Computed values

We ran evGW0 on cubic KY3F10 and found that its theoretical bandgap is 11.71 eV.
We ran an optimally tuned hybrid with spin-orbit coupling on Al2 O7 Sb2 Sr1 (R32) and found that its theoretical bandgap is 5.49 eV.
When ordered CdGeAs1.5P0.5 (C2) is calculated with DD-r²SCANH with spin-orbit coupling, the theoretical bandgap is 0.74 eV.
When Ga3O3(PO4) (R3m) is calculated with r²SCAN, the theoretical bandgap is 4.21 eV.